Calculated properties

Within DFT-r2SCAN, a C_O-Si_Al pair in α-Al₂O₃ (R3̄c) (global-minimum configuration found for each charge state) (remark: the supercell may bias an open shell's anisotropy; not checked against measurements) is found to have an algebraically smallest eigenvalue of Pij, the elastic dipole tensor, in the +1 charge state with EF at the valence-band edge (positive if the crystal expands) of -2.1 eV, an intermediate principal value of the elastic dipole tensor (positive = expansive) for charge state +1, Fermi level at the VBM of 1.6 eV and a maximum principal elastic dipole, charge +1, EF − E_VBM = 0 (positive for expansion) of 12.3 eV.
A Ga atom (neighbours O at 1.84, 1.85 and 1.89 Å; nearest metal Zn at 2.94 Å; 1.62 Å from the defect) with the most spin in its sphere at an O vacancy with one H 3.2 Å away (charge 0; as H on metal; the missing O was bonded to 2 Ga and 1 Zn; the metals nearest to the vacant site are Ga at 1.6 Å, Zn at 1.7 Å, Zn at 2.6 Å, Ga at 3.1 Å and Ga at 3.2 Å) in a-GaZnO (Ga:Zn = 1:1) was studied in HSE06 on r2SCAN geometries (remark: not checked against measurements; a learned potential made the glass; this method's Ga and In couplings were 30 to 70% too small in two measured radicals; the isotropic part lacks core polarization; this form is never the stable one in HSE06), where its isotropic ⁶⁹Ga hyperfine interaction A_iso equals 1998 MHz, its gallium-69 principal hyperfine value of least magnitude equals 1919 MHz, its principal ⁶⁹Ga hyperfine coupling constant of intermediate magnitude equals 1920 MHz and its principal value of A(⁶⁹Ga) with the largest magnitude equals 2154 MHz.
an As dangling bond (backed by two Ga) with S in place of the As near the interface of Al2O3 on As-terminated GaAs(001) (0.7 Å into the GaAs from interface 1, the upper As-terminated (001) face of GaAs against Al2O3) was studied in DFT-r2SCAN (remark: one site in one model; one charge is only metastable; the carrier is trapped on other atoms nearby; the same calculation in HSE06 missed its lab check), where its Et − Ev (+1/0), GaAs equals -0.29 eV.
Within RPBE + harmonic transition-state theory on rescaled r2SCAN geometries and vibrations, S hopping between interstitial positions in orthorhombic MoN (Pnma) (in its stable configuration S displaces N and occupies its site, along [010], where diffusion is fastest) (remark: not checked against measurements; the small cell strains the interstitial, raising its energy; the barrier along one axis is at rougher settings; a lower path may have been missed; most of the impurity would be trapped at vacancies, so a measured diffusivity would be lower) is found to have a log10 diffusivity (m²/s, T = 100 °C) of -66.1, a log10 diffusivity (m²/s, T = 400 °C) of -39.7, a log10 diffusivity (m²/s, T = 800 °C) of -27.5, an Arrhenius activation energy Ea of diffusion at 400 °C of 4.39 eV and a log₁₀[D₀/(m² s⁻¹)] at 400 °C of -6.9.
Within HSE06-D3(BJ)//r2SCAN+rVV10 with a ωB97M-V cluster correction, the etch step (*N)2(*NH)Si(OCH3) + HF(g) → (*N)2(*NH)SiF + CH3OH(g) (HF replacing OCH3) on β-Si3N4(0001) with 6.0 NH2 and 6.0 NH per nm² (1.50 nm² cell) (remark: r2SCAN+rVV10 missed its lab check on barriers) is found to have a barrier height ΔE‡ above the adsorbed pre-reaction complex of 2.13 eV.
Within r2SCAN+rVV10, polar Pca2₁ HfO₂ with cation-site fractions of 6.25% Y and 6.25% P (zero stress, single Hf₂₈Y₂P₂O₆₄ SQS, single domain, axis 1 ∥ long axis, axis 3 ∥ P (fluorite reference)) (remark: not checked against measurements) is found to have an elastic tensor component C11 of 296 GPa, an elastic tensor component C22 of 322 GPa, an elastic tensor component C33 of 341 GPa, an elastic tensor component C23 of 108 GPa, an elastic tensor component C13 of 102 GPa and an elastic tensor component C12 of 116 GPa.
Au on Si's site near the interface of SiO2 on Si0.75Ge0.25(001) strained to Si (3.6 Å deep in Si₀.₇₅Ge₀.₂₅, measured from interface 1) was studied in HISS (remark: one site in one model; one charge is only metastable), where its Et − Ev (+1/0), Si₀.₇₅Ge₀.₂₅ equals -0.05 eV and its Et − Ev (-1/-2), Si₀.₇₅Ge₀.₂₅ equals 1.51 eV.
Within DFT-HSE06, the point defect Mo_Zr in baddeleyite (ZrO₂) (q = -1, S = 3/2, approximately C1 symmetry) is found to have a total spin population on the Mo atoms of 2.44 electrons, a total spin population on the O atoms of 0.48 electrons and a total spin population on the Zr atoms of 0.08 electrons.
The point defect v_Al in rhombohedral LaAlO₃ (R3̄c) (total magnetic moment 1 μB for q = -2 and 0 μB for q = -3) was studied in DD-r2SCAN (remark: one charge is never the lowest (negative U)), where its ε(-2/-3) − Ev equals 1.32 eV and its Ec − ε(-2/-3) equals 4.92 eV.
Within DFT-r2SCAN, antipolar o-ZrO₂ (Pbca) with Ti substituted at 12.5% of the cation sites (epitaxial constraint: polar phase (111), biaxial strain 0%, orientation of lowest energy for this phase, 1 SQS, Zr₂₈Ti₄O₆₄) (remark: not checked against measurements) is found to have a shortest cell edge in the pseudocubic setting of 5.010 angstrom, a length of the middle pseudocubic axis of 5.069 angstrom and a maximum pseudocubic lattice parameter of 5.257 angstrom.
the reaction Ir(MeCp)(chd)* → Ir(chd)* + (MeCp)* on Ir(111) precovered with 5.6 NH per nm² (1.61 nm² cell, chd: 1,3-cyclohexadiene) was studied in optB88-vdW//rev-vdW-DF2 (remark: the same calculation in rev-vdW-DF2 missed its lab check on clean surfaces' barriers; the layer has a lower arrangement that the search missed; the search may have missed a lower arrangement of the layer; DFT didn't follow the whole path), where its activation energy from the adsorbed reactant equals 1.84 eV and its transition-state energy relative to the gas-phase reactant equals 0.63 eV.
The reaction Si-C + CH3OH → Si-OCH3 + H-C of one molecule with one Si-C bond in Si₂₈B₂₄N₅₄C₈H₁₀ model of amorphous SiBCN with 8 at.% hydrogen (lowest-lying among such bonds considered) was studied in rev-vdW-DF2 on r2SCAN+rVV10 geometries (remark: the same calculation in r2SCAN+rVV10 missed its lab check on reaction energies; the glass is a bond-switching model; this glass's gap and easiest reactions may be those of defects; the attacked bond doesn't fully break), where its reaction energy ΔE referenced to the isolated molecule and the bare glass, negative if favorable equals -2.90 eV.